DFT results

With r2SCAN, we obtain for the (011) surface of Cu2ZrF8 in I222 (ending in F over CuF, from the bulk band edges) a valence band maximum below the vacuum level of 8.19 eV. With r2SCAN+rVV10, we obtain for the (110) surface of Cs2P3 in Fmmm (ending in Cs over 2 P, from the bulk band edges) a valence band maximum below the vacuum level of 2.71 eV. With r2SCAN+U, we obtain for a (100)-oriented surface of triclinic Ni3Mo2O8(SeO3) in No. 2 (terminated by O over Ni, O, O and MoO, from the bulk band edges) a valence band maximum below the vacuum level of 6.68 eV. With HSE06, we obtain for a (30-1)-oriented surface of monoclinic iron indium oxide (Fe2InO4) in No. 13 (terminated by O (out of InO2) over Fe, O (out of InO2), Fe, O, InO (out of InO2), O, Fe, O, InO (out of InO2) and O, from the bulk band edges) a valence band maximum below the vacuum level of 4.65 eV. With r2SCAN, we obtain for a (130)-oriented surface of orthorhombic magnesium niobium sulfide (MgNb2S4) in No. 58 (terminated by S over S and 2 Nb, from the bulk band edges) a valence band maximum below the vacuum level of 4.65 eV. Calculations on a (01-12)-oriented surface of rhombohedral barium hafnium oxide (Ba4HfO6) in No. 167 (terminated by half a plane of Ba over O, from the bulk band edges) with r2SCAN yield a valence band maximum below the vacuum level of 2.07 eV. Calculations on the (1-10) surface of C14H18Cu2N2O14 in P-1 (ending in O (out of CO) over H (out of 3 H), half a plane of H, half a plane of O, half a plane of C, half a plane of O, half a plane of H, 2 H (out of 3 H), CO, C (out of CO) and C2H2, from the bulk band edges) with HSE06 yield a valence band maximum below the vacuum level of 8.03 eV. With HSE06, we obtain for the (100) surface of Sr4BiPO in I4mm (ending in Sr4BiPO over Sr4BiPO, from the bulk band edges) a valence band maximum below the vacuum level of 3.54 eV.